Computed values

At the rev-vdW-DF2//r2SCAN+rVV10 level, the ligand transfer F* + SiHCl(CH3)2 → Cl* + SiHF(CH3)2, which hands Cl to the added Zn atom (originally bonded to 5 F) on ZnF2(110) with one added ZnF2 unit (1.65 nm² cell) (remark: not checked against measurements) shows an energy of the most strongly bound state found (relative to the separated reactants) of -1.63 eV.